{"compound": "α-cristobalite SiO2(101) with 4.9 single silanols per nm²", "system": "band of the C-H stretch of CH2 bonded to C and N (the 3rd highest in wavenumber of 3 such; 2 modes per cell) at the reacting site after the step O-H* + SiMe3(NC4H8) → O-SiMe2(NC4H8)* + CH4, 1.6 nm² cell", "method": "rev-vdW-DF2", "remark": "the product may have lower forms", "mean bond distance of the stretching bonds [Å]": 1.110}